Calculated properties

Q: What does BLYP give for magnesia (10-10) in #186 (film thickness 11.3 Å)?
A: The surface energy γ is 1.34 J/m^2.
In the lab, MgO (phase not stated) shows a surface energy of 1.2 J/m² (single crystal, effective cleavage initiation energy, approximate mean, precracked and tested at 77 K, double-cantilever beam cleavage).